Calculations on VNi4Ga3 in P4/mmm with r2SCAN meta-GGA yield a bulk elastic modulus of 181 GPa.
Calculations on LaScNi4 in F-43m with r2SCAN meta-GGA yield a wavelength at the reflectance minimum of 740 nm and a reflectance at the dip of 59 %.
With r2SCAN meta-GGA, we obtain for Zr3Fe8Sn in R3m an E_f of -0.18 eV/atom.
With r2SCAN+rVV10, we obtain for Rb2CeSnS4 in P2/m a centre of gravity of the occupied Sn 5s states with respect to the top of the valence band of -5.07 eV, a per-atom electron population of the occupied Sn(5p) states of 1.6, a per-atom electron population of the occupied S(3p) states of 4.8 and a centre of gravity of the occupied S 3p states with respect to the top of the valence band of -2.45 eV.
Calculations on La3AuGeS7 in P6_3 with r2SCAN meta-GGA yield an energy spacing of the two uppermost valence bands of 0.00 eV.
With r2SCAN+rVV10, we obtain for K2EuSiSe5 in P21/c a Vzz at the Eu nucleus of -7.78 ×10²¹ V/m², an EFG asymmetry parameter η at the Eu site of 0.49, a Eu quadrupolar coupling magnitude of 170 MHz, a Eu NQR frequency ν_NQR (highest line) of 48.9 MHz, a Vzz at the Si nucleus of 1.42 ×10²¹ V/m² and an EFG asymmetry parameter η at the Si site of 0.72.
Calculations on Ba2Pd2Zn in Immm with r2SCAN meta-GGA yield an elastic constant C11 of 81.1 GPa, an elastic constant C12 of 33.5 GPa, an elastic constant C13 of 33.5 GPa, an elastic constant C22 of 40.3 GPa, an elastic constant C23 of 27.5 GPa and an elastic constant C33 of 64.0 GPa.
With r2SCAN meta-GGA, we obtain for YbAgGe in P-62m a Vzz at the Ag nucleus of 2.09 ×10²¹ V/m² and an EFG asymmetry parameter η at the Ag site of 0.51.
Calculations on Sr2Au2SbAs in P-6m2 with r2SCAN+rVV10 yield a shear modulus of 34.0 GPa, a Young's modulus of 86.0 GPa, a negative ratio of transverse to axial strain of 0.27, a volumetric mass density of 8.13 g/cm^3, a bulk modulus of elasticity of 56.1 GPa and an elastic anisotropy index Aᵁ of 0.51.
With r2SCAN meta-GGA, we obtain for LaAu2Sn in Fm-3m an E_f of -0.74 eV/atom.
With r2SCAN+U, we obtain for CsIn2NpBr6 in R3 a shortest Np–Br distance of 2.89 Å, a shortest In–Br distance of 3.21 Å and a shortest Cs–Br distance of 3.57 Å.
With r2SCAN+rVV10, we obtain for Ba2LaTe3 in P-3m1 an unscreened Drude plasma energy of 2.50 eV, a minimum unscreened plasma energy over polarizations of 1.38 eV, a lowest plasmon energy ħω_pl of 1.11 eV, a threshold photon energy ħω_ib for interband absorption of 0.40 eV, a width of the transparent window on the high-energy side of the plasmon of 0.00 eV and a solar absorptance αs (opaque) of 75 %.
With r2SCAN with spin–orbit coupling, we obtain for Ba3Hf2Se7 in I4/mmm a magnitude of the valence-band spin splitting of 0.00 meV, a k-linear spin-splitting coefficient of the valence band of 0.00 eV Å, a SOC-induced conduction-band spin splitting of 0.00 meV and a spin-splitting coefficient αCB of 0.00 eV Å.
With r2SCAN+rVV10, we obtain for SrAgSb in P6_3/mmc a m* of holes parallel to the (001) plane of 0.11 mₑ and a m*h,∥c of 0.59 mₑ.
With r2SCAN meta-GGA, we obtain for CrW2TeO12 in P1 a per-atom electron population of the occupied Cr(3d) states of 3.8, a centre of gravity of the occupied Cr 3d states with respect to the top of the valence band of -4.08 eV, a per-atom electron population of the occupied W(5d) states of 3.1, a centre of gravity of the occupied W 5d states with respect to the top of the valence band of -4.11 eV, a per-atom electron population of the occupied Te(5s) states of 0.6 and a centre of gravity of the occupied Te 5s states with respect to the top of the valence band of -9.97 eV.
Calculations on Ba2MgAu6Si in R-3m with r2SCAN meta-GGA yield a density of electronic states at εF of 0.38 per eV per atom.
Calculations on BaCu2HfS4 in I222 with r2SCAN meta-GGA yield an electron DOS mass mde of 1.9 mₑ, an effective density of states in the conduction band at room temperature of 6.3e+19 per cm³, an E_CB2 − E_CB1 of 0.33 eV, a mh of 0.70 mₑ, a density-of-states mass md* for holes of 0.76 mₑ and a Nv at room temperature of 1.7e+19 per cm³.
With r2SCAN meta-GGA, we obtain for FeNi3 in R-3m a bulk elastic modulus of 206 GPa.
With r2SCAN+U shifted to the HSE06 gap, we obtain for KFeAs2O7 in P-1 a static refractive index n(0) of 1.77, a high-frequency relative permittivity of 3.12, a 589 nm refractive index of 1.80, an optical birefringence (λ → ∞) of 0.023, a birefringence at 589 nm of 0.026 and an Abbe number of 28.
With r2SCAN meta-GGA, we obtain for Sc2AgGa in Fm-3m a small-sphere absorption in water over the 400–700 nm range of 18 μm²/μm³ and a small-sphere absorption in water over the 700–1350 nm range of 7.2 μm²/μm³.
With r2SCAN+U, we obtain for K3SrNi2F9 in P-3m1 an average QTAIM atomic volume of K of 19.5 Å3, an average QTAIM atomic volume of Sr of 16.5 Å3, an average QTAIM atomic volume of Ni of 8.7 Å3 and an average QTAIM atomic volume of F of 15.1 Å3.
Calculations on MgNi2Pd8 in P-1 with r2SCAN meta-GGA yield a Ni quadrupolar coupling magnitude of 6.61 MHz and a Ni NQR frequency ν_NQR (highest line) of 3.62 MHz.
With r2SCAN meta-GGA, we obtain for V2Mn21C6 in P1 a theoretical energy gap of 0.00 eV.
Calculations on BeMnGa4Se8 in P-4 with r2SCAN meta-GGA yield a theoretical minimum vertical gap between the valence and conduction bands of 2.08 eV.